[LDA] Ga3RuMg2 (R-3m): near-Fermi-level density of states (DOS, window half-width ≈ 0.4 eV) = 0.400 states/eV per atom
[LDA] W3Ti2S4Se6 (P3m1): near-Fermi-level density of states (DOS, window half-width ≈ 0.4 eV) = 0.457 states/eV per atom
[r2SCAN+rVV10] CsCl-type AlPd: near-Fermi-level density of states (DOS, window half-width ≈ 0.4 eV) = 0.292 states/eV per atom
[HSE] InAg8Au2Sb (C2/m), at 5 GPa (remark: doubtful): near-Fermi-level density of states (DOS, window half-width ≈ 0.4 eV) = 0.203 states/eV per atom